Simulation summary

According to DFT-LDA, inverse Heusler Fe2CoGe has a DOS near EF (about ±0.2 eV) of 0.605 states/eV per atom, a ⟨vF⟩ of 3.152 10⁵ m/s, a spin polarisation of the electronic states near the Fermi level of 7.14 % and a maximum spin magnetic moment on a single atom of 2.500 μ_B.
At the optB86b-vdW level, tantalum selenide (Ta2Se3) in P2_1/m (+1.5% biaxial strain in the (001) plane) shows a DOS near EF (about ±0.2 eV) of 0.439 states/eV per atom.
At the SOGGA level, the Y-Ta-Co compound Y2TaCo2 in Immm (+3% biaxial strain in the (001) plane) shows a DOS near EF (about ±0.2 eV) of 0.919 states/eV per atom, a strain-induced change in total energy of 20.61 meV/atom and a mean in-plane normal stress in the tension-positive convention of 5.623 GPa.
According to GGA-PBEsol, the La-Cu compound La3Cu in Imm2 has a DOS near EF (about ±0.2 eV) of 1.057 states/eV per atom, a ⟨vF⟩ of 2.678 10⁵ m/s and an E − E(Pnma) of 23.73 meV/atom.
According to r2SCAN+D3(BJ), AsP3 in R3m (-2.25% biaxial strain in the (0001) plane, other dimensions held) has a DOS near EF (about ±0.2 eV) of 0.201 states/eV per atom, a ⟨vF⟩ of 6.355 10⁵ m/s and a mean in-plane normal stress in the tension-positive convention of -4.753 GPa.
According to rMS-RPBEl, zinc selenide in Fm-3m has a DOS near EF (about ±0.2 eV) of 0.316 states/eV per atom and a ⟨vF⟩ of 4.658 10⁵ m/s.
At the rVV10 level, bismuth sulfide (Bi3S4) in R-3m shows a DOS near EF (about ±0.2 eV) of 0.361 states/eV per atom, an elastic stiffness coefficient c11 of 59.92 GPa, an elastic stiffness coefficient c12 of 60.91 GPa, an elastic stiffness coefficient c13 of 28.82 GPa, an elastic stiffness coefficient c33 of 39.49 GPa and an elastic stiffness coefficient c44 of 19.22 GPa.
At the r²SCAN level, Sc3SiS2 in Immm (-0.5% biaxial strain in the (001) plane) shows a DOS near EF (about ±0.2 eV) of 0.292 states/eV per atom, a strain-induced change in total energy of 0.583 meV/atom and a mean in-plane normal stress in the tension-positive convention of -1.020 GPa.
According to GGA-PBEsol, the Rh-Ni-Cu compound Rh4NiCu in P3m1 has a DOS near EF (about ±0.2 eV) of 1.502 states/eV per atom, a spin polarisation of the electronic states near the Fermi level of -8.29 % and a maximum spin magnetic moment on a single atom of 0.734 μ_B.
According to GGA-PBEsol, calcium cobalt oxide (CaCo2O3) in Cmmm has a DOS near EF (about ±0.2 eV) of 0.925 states/eV per atom, a spin polarisation of the electronic states near the Fermi level of -72.67 % and a maximum spin magnetic moment on a single atom of 1.422 μ_B.
At the DFT-LDA level, YCd3 in Cmcm (at 2 GPa) shows a DOS near EF (about ±0.2 eV) of 0.558 states/eV per atom.
According to r²SCAN, the Sc-Zr-Bi compound ScZrBi in I4/mmm (-4.5% biaxial strain in the (110) plane, other dimensions held) has a DOS near EF (about ±0.2 eV) of 0.944 states/eV per atom, a strain-induced change in total energy of 70.42 meV/atom and a mean in-plane normal stress in the tension-positive convention of -11.52 GPa.
At the LAK level, the W-Rh-Al compound WRh2Al3 in P4/mmm shows a DOS near EF (about ±0.2 eV) of 0.485 states/eV per atom.
According to HSE, the Sc-Ru-Ir-Al compound Sc3RuIr2Al3 in P-62m (remark: doubtful) has a DOS near EF (about ±0.2 eV) of 0.587 states/eV per atom.
At the r2SCAN+rVV10 level, NbPtS3Se in P3m1 shows a DOS near EF (about ±0.2 eV) of 0.382 states/eV per atom.
According to GGA-PBEsol, MnFeCo2Pd4 in Pmm2 (on the lattice of MnFeCo2Ni4) has a DOS near EF (about ±0.2 eV) of 0.837 states/eV per atom, a spin polarisation of the electronic states near the Fermi level of 12.43 % and a maximum spin magnetic moment on a single atom of 3.076 μ_B.
At the OFR2 level, La5Ag4Zn in P4/mmm shows a DOS near EF (about ±0.2 eV) of 0.975 states/eV per atom.
At the PBEsol+SOC level, the Fe-Mn compound Fe3Mn2 in I4/mmm shows a DOS near EF (about ±0.2 eV) of 1.256 states/eV per atom, a maximum spin magnetic moment on a single atom of 2.130 μ_B and a largest absolute orbital contribution to an atom's magnetic moment of 0.045 μ_B.
At the GGA-PBEsol level, the Ti-Ni-Co compound TiNiCo2 in P4/mmm (at 7.5 GPa) shows a DOS near EF (about ±0.2 eV) of 1.005 states/eV per atom, a ⟨vF⟩ of 2.360 10⁵ m/s, a spin polarisation of the electronic states near the Fermi level of -35.16 %, a maximum spin magnetic moment on a single atom of 0.787 μ_B, a magnetocrystalline anisotropy energy (positive for an easy axis) of 0.017 meV/atom and a K_MCA (> 0 for an easy axis) of 0.259 MJ/m³.
At the vdW-DF-C09 level, the Ag-Cu compound AgCu7 in P2/m shows a DOS near EF (about ±0.2 eV) of 0.269 states/eV per atom.
According to rev-vdW-DF2, TiPt2S5Se in P3m1 has a DOS near EF (about ±0.2 eV) of 0.150 states/eV per atom.
At the MVS level, the Ni-Au-Zn compound Ni2AuZn in P4/mmm (at 2.5 GPa) shows a DOS near EF (about ±0.2 eV) of 0.822 states/eV per atom, a ⟨vF⟩ of 2.968 10⁵ m/s, a spin polarisation of the electronic states near the Fermi level of -73.67 % and a maximum spin magnetic moment on a single atom of 0.355 μ_B.
At the N12 level, the Co-Cu-In compound CoCu3In4 in P4/mmm shows a DOS near EF (about ±0.2 eV) of 0.365 states/eV per atom, a spin polarisation of the electronic states near the Fermi level of -27.48 % and a maximum spin magnetic moment on a single atom of 0.761 μ_B.
At the GGA-PBEsol level, the Fe-Pt-Pd-Ni compound Fe5PtPd3Ni in P4mm (-1.5% biaxial strain in the (100) plane) shows a DOS near EF (about ±0.2 eV) of 0.708 states/eV per atom, a spin polarisation of the electronic states near the Fermi level of -55.72 %, a maximum spin magnetic moment on a single atom of 2.842 μ_B and a mean in-plane normal stress in the tension-positive convention of -6.743 GPa.